Computed values

Compound  Theory  Remark  log₁₀ of the rate coefficient in cm³ molecule⁻¹ s⁻¹ at 100 °C in the high-pressure limit  log₁₀ of the rate coefficient in cm³ molecule⁻¹ s⁻¹ at 200 °C in the high-pressure limit  log₁₀ of the rate coefficient in cm³ molecule⁻¹ s⁻¹ at 300 °C in the high-pressure limit  log₁₀ of the rate coefficient in cm³ molecule⁻¹ s⁻¹ at 400 °C in the high-pressure limit
the gas-phase addition OsO4 + CH3OH → OsO3(CH3O)(OH)  transition-state theory with Eckart tunneling on CCSD(T)//ωB97X-D3(BJ)  not checked against measurements; may be far slower at low pressure; its basis overbinds saddles with such heavy atoms, so the barrier is probably too low  -27.2  -24.4  -22.5  -21.1
the gas-phase protolysis SiF4 + (CH3)3CNH2 → SiF3NHC(CH3)3 + HF  transition-state theory with Eckart tunneling on PBE0-D3(BJ)//ωB97X-D3(BJ)  the same calculation in ωB97M-V missed its lab check on rates  -26.1  -23.6  -22.0  -20.9
gas-phase transfer of a methyl group from MeCpPtMe3 to SiCl₄, yielding MeCpPtMe2Cl and SiCl₃CH₃  transition-state theory with Eckart tunneling on PW6B95-D3(BJ)//ωB97X-D3(BJ)  not checked against measurements; part of the path wasn't followed, so the barrier may be higher  -38.4  -33.6  -30.4  -28.1
reaction of Ti(NH₂)₂Cl₂ with NH₃ to form Ti(NH₂)₃Cl and HCl in the gas phase  transition-state theory with Eckart tunneling on ωB97M-V//ωB97X-D3(BJ)  this method missed its lab check on rates  -21.7  -19.9  -18.8  -17.9
reaction of SiCl₂(CH₃)₂ with HCl to form SiCl₃CH₃ and CH₄ in the gas phase  transition-state theory with Eckart tunneling on PW6B95-D3(BJ)//ωB97X-D3(BJ)  the same calculation in ωB97M-V missed its lab check on rates  -38.7  -33.3  -29.8  -27.3
gas-phase reaction CpRu(CO)₂Et + PH₃ → Ru(C₂H₅)(PH₂)(CO)₂ + cyclopentadiene  transition-state theory with Eckart tunneling on ωB97M-V//ωB97X-D3(BJ)  this method missed its lab check on rates  -36.3  -31.5  -28.4  -26.1
the gas-phase protolysis TiF4 + HBr → TiBrF3 + HF  transition-state theory with Eckart tunneling on PBE0-D3(BJ)//ωB97X-D3(BJ)  the same calculation in ωB97M-V missed its lab check on rates  -19.3  -17.9  -16.9  -16.2
the gas-phase silylation Ti(CH3CH(CH3)O)4 + SiH4 → Ti(CH3CH(CH3)O)3(SiH3) + CH3CH(CH3)OH  transition-state theory with Eckart tunneling on ωB97M-V//ωB97X-D3(BJ)  not checked against measurements  -36.0  -31.2  -28.0  -25.8